Simulation summary

formula	space group	theory	arithmetic mean of the Voigt and Reuss shear moduli [GPa]	E_VRH [GPa]	C11 [GPa]	C12 [GPa]	C13 [GPa]	C33 [GPa]
Sn3Si4Ge7	R3m	PET-MAD-S 1.6 (machine-learned potential)	35.06	88.85	113.4	40.82	33.55	130.3